RPBE//rev-vdW-DF2 gives BH<sub>2</sub>* → BH* + H* on Ru(10-11) (remark: not checked against measurements) a ΔE<sub>rxn</sub> (species adsorbed separately) of -0.42 eV.
optB88-vdW//rev-vdW-DF2 gives the reaction cyclo[CCCHCHCH]* → CCHCHCHC* on Si-terminated ZrSi2(021) (axes c < a < b) (remark: not checked against measurements) a ΔE<sub>rxn</sub> (species adsorbed separately) of 0.78 eV.
RPBE//rev-vdW-DF2 gives the CH<sub>3</sub>C* + O* → CH<sub>2</sub>C* + OH* step on the (111) surface of Mo (remark: not checked against measurements) a ΔE<sub>rxn</sub> (species adsorbed separately) of 0.10 eV.
optB88-vdW//r²SCAN+rVV10 predicts that the reaction Al(iBu)3 → AlC8H18* + C4H9* (Al(iBu)3 = triisobutylaluminium) on amorphous SiO<sub>2</sub> with 4.1 OH per 100 Å² of surface (lateral cell area: 1.45 nm²) (remark: not checked against measurements; one patch of a glass that a learned potential made; the slab has a lower form) has an E(adsorbed products) − E(separated reactants), with the surface annealed of -2.28 eV.
optB88-vdW//rev-vdW-DF2 predicts that CH<sub>2</sub>C(CH)O* → CH<sub>2</sub>C(C)O* + H* on Pt(111) (remark: not checked against measurements) has a ΔE<sub>rxn</sub> (species adsorbed separately) of 0.06 eV.
r²SCAN+rVV10//rev-vdW-DF2 predicts that cyclo[C(CH<sub>3</sub>)CH<sub>2</sub>CH<sub>2</sub>CH<sub>2</sub>CH<sub>2</sub>]* → cyclo[C(CH<sub>3</sub>)CH<sub>2</sub>CH<sub>2</sub>CH<sub>2</sub>CH]* + H* on Ir(111) (remark: not checked against measurements) has a ΔE<sub>rxn</sub> (species adsorbed separately) of -0.49 eV.
rev-vdW-DF2//r²SCAN+rVV10 gives the reaction MoCl5 → MoCl5* (between the inhibitors) at a full inhibitor layer of butylamine (bound by BuNH2 → C4H10N* + ½ H2; 6.1 per nm²), less one molecule per cell, on bare W(110) (1.48 nm² cell) (remark: not checked against measurements; its electronic state is in doubt) a final-state energy with products adsorbed, relative to reactants at infinite separation of -2.52 eV.
rev-vdW-DF2 gives Ta(C<sub>2</sub>H<sub>4</sub>)Br<sub>4</sub>(a) → TaBr<sub>4</sub>(a) + C<sub>2</sub>H<sub>4</sub>(a) at the Al-terminated Al<sub>3</sub>Ta(110) surface (remark: this method puts whole depositions too far uphill) a ΔE<sub>rxn</sub> (species adsorbed separately) of -0.57 eV.
HSE06-D3(BJ)//r²SCAN+rVV10 predicts that the reaction SiMe2(nBu)(NMe2) → SiMe2(nBu)* + NMe2* (SiMe2(nBu)(NMe2) = butyl(dimethylamino)dimethylsilane) on amorphous HfO<sub>2</sub> with 6.7 OH per 100 Å² of surface (lateral cell area: 1.19 nm²) (remark: not checked against measurements; one patch of a glass that a learned potential made) has a final-state energy with products adsorbed, relative to reactants at infinite separation of 0.09 eV.
optB88-vdW//rev-vdW-DF2 predicts that the surface reaction CH<sub>2</sub>C(O)NC_ads → CH<sub>2</sub>CO_ads + CN_ads over Ni(111) (remark: not checked against measurements) has a ΔE<sub>rxn</sub> (species adsorbed separately) of -0.04 eV.
r²SCAN+rVV10 gives the reaction N-H* + Mo(NtBu)2(NMe2)2 → N-Mo(NtBu)(NHtBu)(NMe2)2* (Mo(NtBu)2(NMe2)2 = bis(tert-butylimido)bis(dimethylamido)molybdenum) on (3 NH<sub>2</sub> + 1 NH<sub>3</sub>) per 4 top Al atoms on AlN(0001) (lateral cell area: 1.00 nm²) (remark: not checked against measurements; the polar slab has an unscreened field) an E(adsorbed products) − E(separated reactants), with the surface annealed of 0.62 eV.
RPBE//rev-vdW-DF2 predicts that the reaction Ti(CH3CH(CH3)O)4(NH)* → Ti(CH3CH(CH3)OH)(CH3CH(CH3)O)3N* on N/Ti-terminated TiN(100) (remark: this method puts whole depositions too far uphill) has a ΔE<sub>rxn</sub> (species adsorbed separately) of 1.02 eV.
RPBE//rev-vdW-DF2 gives the reaction SiH2F2* → SiH2F* + F* on Si-terminated hexagonal MoSi2(10-11) (remark: not checked against measurements; the surface itself rearranges; a pose with a barely broken bond is lower) a ΔE<sub>rxn</sub> (species adsorbed separately) of 0.09 eV.
r²SCAN+rVV10//rev-vdW-DF2 predicts that CH<sub>4</sub>* → CH<sub>3</sub>* + H* on Co(0001) (remark: not checked against measurements) has a ΔE<sub>rxn</sub> (species adsorbed separately) of -0.35 eV.
rev-vdW-DF2//r²SCAN+rVV10 gives the etch step (*Si)2(*SiH)Si(OH) + OH(g) → Si-O-Si, with the radical bridging the two atoms whose bond has parted (OH• breaking the Si-Si dimer bond) on Si(100)-(2×1) slab fully H-capped at the dimers, one H per dimer atom (lateral cell area of 1.18 nm²) (remark: not checked against measurements; its electronic state is in doubt) an energy of reaction, separated reactants to product of -2.95 eV.
rev-vdW-DF2 gives splitting of chemisorbed SiClI into adsorbed SiI and a chlorine adatom on Si-terminated C54-type TiSi<sub>2</sub>(111) (remark: not checked against measurements) a ΔE<sub>rxn</sub> (species adsorbed separately) of 0.08 eV.
r²SCAN+rVV10//rev-vdW-DF2 gives the decomposition of adsorbed CCHCHCHCC to adsorbed CHCHCHCC and adsorbed atomic carbon over the Mo/N-terminated (001) surface of β-Mo<sub>2</sub>N (remark: not checked against measurements) a ΔE<sub>rxn</sub> (species adsorbed separately) of -0.79 eV.
RPBE//rev-vdW-DF2 gives C<sub>2</sub>H<sub>5</sub>* → C<sub>2</sub>H<sub>4</sub>* + H* on Rh(111) (remark: not checked against measurements) a ΔE<sub>rxn</sub> (species adsorbed separately) of -0.21 eV.
RPBE//rev-vdW-DF2 predicts that the reaction iPr-dad* → 2 CH3CH(CH3)NCH* on Si-terminated CoSi2(111) (iPr-dad: 1,4-diisopropyl-1,4-diazabutadiene) (remark: not checked against measurements) has a ΔE<sub>rxn</sub> (species adsorbed separately) of -0.63 eV.
r²SCAN+rVV10//rev-vdW-DF2 gives dissociation of adsorbed CH<sub>3</sub>CH<sub>2</sub>CH into CH<sub>3</sub>CH<sub>2</sub>C* and H* on Si-terminated TaSi<sub>2</sub>(10-12) (remark: not checked against measurements) a ΔE<sub>rxn</sub> (species adsorbed separately) of -0.27 eV.
HSE06-D3(BJ)//r²SCAN+rVV10 gives the ligand transfer F* + SiHCl(CH3)2 → Cl* + SiHF(CH3)2, which hands Cl to a top Ga atom (originally bonded to 5 F) on GaF<sub>3</sub>(01-12) at its fivefold site (lateral cell area of 2.01 nm²) (remark: not checked against measurements; the ligand ends on another atom) an energy of the separated products relative to the separated reactants of -0.61 eV and an energy to desorb the gaseous product of 0.63 eV.
r²SCAN+rVV10//rev-vdW-DF2 predicts that the reaction Al(CH3)BrCl* → AlBrCl* + CH3* on Al/Sc-terminated Al3Sc(111) (remark: this method puts whole depositions too far uphill) has a ΔE<sub>rxn</sub> (species adsorbed separately) of 0.28 eV.
optB88-vdW//rev-vdW-DF2 gives the reaction CH3N(C)CHCH2* → CH3N(C)CHCH* + H* on Al/Co-terminated CoAl(110) (remark: not checked against measurements; the program warned about an electronic state) a ΔE<sub>rxn</sub> (species adsorbed separately) of -0.66 eV.
r²SCAN+rVV10 gives the reaction H* + H* → H2(g) (recombinative desorption) at two neighbouring rebonded atoms at a step's foot (Si-H and Ge-H) on 2×1-reconstructed Si(001) with rebonded SB steps and no spectator adsorbates (4.73 nm² slab cell) (remark: not checked against measurements; a structure isn't fully relaxed; the steps were kept buckled, though a level form with spins is lower in some methods) an E<sub>rxn</sub> to fully separated products of 1.78 eV, a reaction energy to the adsorbed products, before desorption of 1.72 eV and a desorption energy of the volatile product of 0.06 eV.